Computed values

According to MACE-MPA-0 (machine-learned potential), Hf2ZrTi3Ge2Si (Amm2, #38) has a lowest q = 0 optical phonon frequency ν_opt (minus sign if imaginary) of 94.92 1/cm.

According to r2SCAN+D3(BJ)-ATM, Pd5Cu3 (I4mm, #107) has a cell volume per atom of 13.6 Å3/atom.